DFT results

According to HSE06, a Ta<sub>3</sub>MoAs<sub>3</sub>P(010) slab (No. 8) (film 6.7 angstroms in thickness) has a density of states within about 0.2 eV of the Fermi energy of 0.386 states/eV per atom.
According to r2SCAN+SOC, neutral antisite zinc on the yttrium sublattice (next to 2 Se, 3 Te and 1 Zn) in Y<sub>8</sub>ZnTe<sub>4</sub>Se<sub>3</sub> (No. 166) (relative to the pure elements, supercell of 32 atoms) (remark: doubtful: it includes the strain energy of another functional's geometry) has an E<sub>form</sub> of 2.18 eV.
At the HSE12 level, a neutral P vacancy in UPS (P4/nmm) (24-atom cell) (remark: doubtful) shows a total spin magnetic moment of the cell of 20.09 μ_B.
At the BEEF-vdW level, a Hf<sub>3</sub>BSe<sub>3</sub>(010) slab (No. 11) (film 8.9 angstroms in thickness) shows a vacuum work function of 4.95 eV.
According to PBEsol, an ordered Sc<sub>0.4</sub>In<sub>0.4</sub>Ga<sub>0.2</sub>N(110) slab (No. 12) (film 12.1 angstroms in thickness) has an E<sub>surf</sub> of 2.01 J/m².
At the PBEsol level, phosphorus at the lithium position in antifluorite Li<sub>2</sub>O (1/32 substitution) shows a cell parameter a of 4.678 Å and a ΔV/V (per-atom volumes) of 5.871 %.
At the HSE12 level, Zn substituting for Ga in Zr6AuGa (Pm-3) (1 in 4) shows a density of states within about 0.4 eV of the Fermi energy of 0.592 states/eV per atom.
At the AM05 level, neutral antisite cobalt on the tantalum sublattice in TaCoSi (No. 62) (relative to the pure elements, supercell of 24 atoms) (remark: doubtful: it includes the strain energy of another functional's geometry) shows an E<sub>form</sub> of 2.19 eV.